Computed values

Si(110), with one H on each top Si atom, then modified (added HCl: 4.8 per nm²), recoil ejection of H from the surface, kick along the outward normal to the H atom, which has 1 H-Si bond to the surface and lies 0.81 Å below the highest atom, 1.25 nm² cell at 0 K | DFT-r2SCAN | interatomic distance in the H–Si bond to the surface before momentum transfer: 1.48 Å | Bader effective charge of the struck hydrogen atom before momentum transfer: -0.62 e